DFT results

We ran HSE on the (100) surface of Hf2PdCu2 (space group P4/mbm) (10.2 Å film) and found that its computed band gap is 0.00 eV. When monoclinic As₂S₂Se (space group P2₁/c, No. 14) is calculated with HISS, the computed band gap is 2.24 eV. In experiments on As2S2Se (amorphous), the optical gap is 2.1 eV. When monoclinic Ba₂LaO₃ (space group C2/m, No. 12) is calculated with HSE, the computed band gap is 0.00 eV. We ran HSE on a (010) slab of orthorhombic MgZnSe₂ (space group Pmc2₁, No. 26) (film 14.2 angstroms in thickness) and found that its computed band gap is 3.07 eV.